DFT results

cubic CaNaSb in #216 by evGW0 from PBE => lowest direct quasiparticle bandgap at the evGW₀ level 2.80 eV